{"compound": "Ga-Zn-O in the amorphous phase (Ga:Zn at. ratio 1:1)", "system": "Ga atom (neighbours O at 1.78, 1.84 and 1.90 Å; nearest metal Zn at 2.68 Å; 1.56 Å from the defect) with the most spin in its sphere at an O vacancy (charge +1; the missing O was bonded to 2 Ga and 1 Zn; nearest metals Ga at 1.6 Å, Ga at 2.0 Å, Zn at 2.4 Å, Zn at 3.1 Å and Zn at 3.2 Å)", "method": "r2SCAN", "remark": "a learned potential made the glass; this form is never the stable one in HSE06", "spin-up minus spin-down s-electron count in the atomic PAW sphere [electrons]": 0.088, "p-orbital spin population in the atom's PAW sphere [electrons]": 0.115, "d-projected spin population within the atomic PAW sphere [electrons]": 0.010}
{"compound": "In-Ga-O in the amorphous phase (In:Ga at. ratio 1:5)", "system": "Ga atom (neighbours O at 1.86, 1.90, 1.91 and 1.97 Å; nearest metal Ga at 2.79 Å; 1.82 Å from the defect) at an O vacancy with one H 3.0 Å away (charge 0; as H on metal; the missing O was bonded to 3 Ga; the metals nearest to the vacant site are Ga at 1.6 Å, Ga at 1.8 Å, Ga at 2.2 Å, Ga at 3.5 Å and Ga at 3.5 Å)", "method": "r2SCAN", "remark": "a learned potential made the glass; this form is never the stable one in HSE06", "spin-up minus spin-down s-electron count in the atomic PAW sphere [electrons]": 0.021, "p-orbital spin population in the atom's PAW sphere [electrons]": 0.027, "d-projected spin population within the atomic PAW sphere [electrons]": 0.015}